{"formula": "PtSi(100) (Pnma) on top of AlN(0001)A (P6₃mc), fit 2", "xc": "r2SCAN+rVV10", "remark": "this method failed a lab check: work of separation", "interface separation energy [J m⁻²]": 4.07}
{"formula": "Bi₂Se₃(0001) (R-3m) on top of InN(0001)A (P6₃mc)", "xc": "r2SCAN+rVV10", "interface separation energy [J m⁻²]": 0.952, "shortest interatomic distance across the interface [angstrom]": 1.86, "interface dipole [eV]": 0.874}